DFT results

DFT-LDA gives CaScZnGa (F-43m, #216) a mean density of states in a window of roughly ±0.2 eV centred on E_F of 0.545 states/eV per atom and an average v_F of 4.075 10⁵ m/s. AM05 gives BaSr3Zn2 (P4mm, #99) a mean density of states in a window of roughly ±0.2 eV centred on E_F of 0.852 states/eV per atom. DFT (r2SCAN) gives ZrPt2Cu (I4/mmm, #139) a mean density of states in a window of roughly ±0.2 eV centred on E_F of 0.380 states/eV per atom and an average v_F of 5.644 10⁵ m/s. DFT (r2SCAN) predicts that MgLaCu2 (Fm-3m, #225) (+3.6% (111) biaxial strain, out-of-plane dimension fixed) has a mean density of states in a window of roughly ±0.2 eV centred on E_F of 0.735 states/eV per atom, an average v_F of 4.271 10⁵ m/s and a mean biaxial stress (tension positive) of 3.653 GPa. MS1 predicts that TiW2 (P-3m1, #164) has a mean density of states in a window of roughly ±0.2 eV centred on E_F of 1.026 states/eV per atom and an average v_F of 3.825 10⁵ m/s. DFT (r2SCAN) predicts that Al4LaY (F-43m, #216) has a mean density of states in a window of roughly ±0.2 eV centred on E_F of 0.625 states/eV per atom. WC gives CaRh2P2 (I4/mmm, #139) a mean density of states in a window of roughly ±0.2 eV centred on E_F of 0.568 states/eV per atom. SCAN gives MgAgCu2 (P4/mmm, #123) a mean density of states in a window of roughly ±0.2 eV centred on E_F of 0.291 states/eV per atom and an average v_F of 11.12 10⁵ m/s. optB88-vdW gives nickel disilicide (Fm-3m, #225) (+6.75% [110]/[001] shear strain) a mean density of states in a window of roughly ±0.2 eV centred on E_F of 0.324 states/eV per atom, an average v_F of 6.581 10⁵ m/s, a strain energy of 11.66 meV per atom and a shear stress component of 4.233 GPa. DFT (r2SCAN) predicts that ZrIn3 (I4/mmm, #139) has a mean density of states in a window of roughly ±0.2 eV centred on E_F of 0.330 states/eV per atom and an average v_F of 6.862 10⁵ m/s. DFT (r2SCAN) gives Hf2SiO (P63/mmc, #194) (ε_biax = +1.5% in the (0001) plane) (remark: doubtful) a mean density of states in a window of roughly ±0.2 eV centred on E_F of 0.293 states/eV per atom. revTPSS gives MgTiCu2 (Fm-3m, #225) a mean density of states in a window of roughly ±0.2 eV centred on E_F of 0.567 states/eV per atom and an average v_F of 3.898 10⁵ m/s. WC predicts that VSn (P213, #198) has a mean density of states in a window of roughly ±0.2 eV centred on E_F of 0.729 states/eV per atom. r2SCAN+SOC gives TiAgZn2 (Fm-3m) (on the lattice of ZrAgZn2) a mean density of states in a window of roughly ±0.2 eV centred on E_F of 0.638 states/eV per atom and an average v_F of 3.359 10⁵ m/s. PBEsol+SOC gives Fe2Pt (Fd-3m, #227) a mean density of states in a window of roughly ±0.2 eV centred on E_F of 0.772 states/eV per atom, a maximum atom-resolved spin moment of 2.251 Bohr magnetons and a highest atom-resolved orbital moment m_L in absolute value of 0.058 Bohr magnetons. DFT (r2SCAN) predicts that WC-type ruthenium monoboride has a mean density of states in a window of roughly ±0.2 eV centred on E_F of 0.261 states/eV per atom, an average v_F of 7.000 10⁵ m/s, a Hill-averaged shear modulus G_H of 193.2 GPa, a Young's modulus (Voigt–Reuss–Hill average) of 483.7 GPa, an elastic stiffness coefficient c11 of 564.1 GPa and an elastic stiffness coefficient c12 of 192.1 GPa. DFT-LDA predicts that Ta2NbIr (Fm-3m, #225) has a mean density of states in a window of roughly ±0.2 eV centred on E_F of 0.444 states/eV per atom and an average v_F of 3.691 10⁵ m/s. AM05 predicts that CoRh (Amm2, #38) has a mean density of states in a window of roughly ±0.2 eV centred on E_F of 1.454 states/eV per atom, a near-E_F spin polarization of 13.82 % and a maximum atom-resolved spin moment of 1.702 Bohr magnetons. DFT (PBEsol) gives ScZrSi4 (F-43m) a mean density of states in a window of roughly ±0.2 eV centred on E_F of 0.690 states/eV per atom, a Hill-averaged shear modulus G_H of 4.61 GPa, a Young's modulus (Voigt–Reuss–Hill average) of 13.66 GPa, an elastic stiffness coefficient c11 of 130.1 GPa, an elastic stiffness coefficient c12 of 121.8 GPa and an elastic stiffness coefficient c44 of 4.93 GPa. BLYP predicts that Sr2PtPd3 (R-3m, #166) has a mean density of states in a window of roughly ±0.2 eV centred on E_F of 0.508 states/eV per atom. TPSS gives TaNbPd2 (P4/mmm, #123) a mean density of states in a window of roughly ±0.2 eV centred on E_F of 0.784 states/eV per atom. rev-vdW-DF2 gives Sr3InO (Pm-3m, #221) a mean density of states in a window of roughly ±0.2 eV centred on E_F of 0.964 states/eV per atom. DFT (r2SCAN) gives Hf2TiVN2 (Pm, #6) a mean density of states in a window of roughly ±0.2 eV centred on E_F of 0.425 states/eV per atom, an orientationally averaged unscreened plasma frequency of 2.913 eV and a ρ × λ (directional average) of 19.59 10⁻¹⁶ Ω m². DFT (PBEsol) predicts that Ti2V3Cu (R-3m) has a mean density of states in a window of roughly ±0.2 eV centred on E_F of 1.126 states/eV per atom, a Hill-averaged shear modulus G_H of 74.34 GPa, a Young's modulus (Voigt–Reuss–Hill average) of 193.9 GPa, an elastic stiffness coefficient c11 of 251.9 GPa, an elastic stiffness coefficient c12 of 127.5 GPa and an elastic stiffness coefficient c13 of 104.4 GPa. WC gives Mn2FeCo (Pmm2) (at 4 GPa) a mean density of states in a window of roughly ±0.2 eV centred on E_F of 1.101 states/eV per atom and an average v_F of 2.846 10⁵ m/s. DFT-LDA predicts that Ti2GeAsTe2 (P-4m2) has a mean density of states in a window of roughly ±0.2 eV centred on E_F of 0.395 states/eV per atom. DFT (PBEsol) predicts that BaMn2Sn2 (I4/mmm, #139) (+1.5% [100]/[001] shear strain) has a mean density of states in a window of roughly ±0.2 eV centred on E_F of 0.374 states/eV per atom and a maximum atom-resolved spin moment of 3.591 Bohr magnetons. SCAN gives PbCd4SeTe4 (I4/mmm, #139) (in the PbSn4SeTe4 lattice) a mean density of states in a window of roughly ±0.2 eV centred on E_F of 0.363 states/eV per atom. LAK gives C40 tantalum digermanide (at 10 GPa) a mean density of states in a window of roughly ±0.2 eV centred on E_F of 0.330 states/eV per atom. hybrid DFT (HSE06) predicts that W2MoSiC4 (P3m1, #156) has a mean density of states in a window of roughly ±0.2 eV centred on E_F of 0.325 states/eV per atom. DFT (r2SCAN) gives ZrNiAuAl (P-6m2, #187) a mean density of states in a window of roughly ±0.2 eV centred on E_F of 0.453 states/eV per atom. AM05 predicts that SrAgLiGe2 (I-4m2, #119) has a mean density of states in a window of roughly ±0.2 eV centred on E_F of 0.339 states/eV per atom.